DFT results

reaction Ru(MeCp)2* → Ru(MeCp)* + (MeCp)* on Ru(0001) precovered with 1.3 (MeCp) per nm², supercell area of 1.59 nm² / harmonic transition-state theory on RPBE//rev-vdW-DF2 (remark: DFT didn't follow the whole path; may be too fast, as any rise to the separated fragments isn't counted) / log10 of the reaction probability per collision from the gas (300 °C, if the layer doesn't block it) -25.9
reaction MoCp2Cl2* → MoCp2Cl* + Cl* on Mo(110) precovered with 11.4 O per nm², supercell area of 1.75 nm² / harmonic transition-state theory on RPBE//rev-vdW-DF2 (remark: the layer has a lower arrangement that the search missed; the barrier may be far too high, as the path may not begin at the reactant's lowest pose; the layer rearranges into a higher form than its reference, and a lower one may exist; any barrier to entering the layer is left out; no saddle was found on the path; may be too fast, as any rise to the separated fragments isn't counted) / log10 of the reaction probability per collision from the gas (300 °C, if the layer doesn't block it) -1.6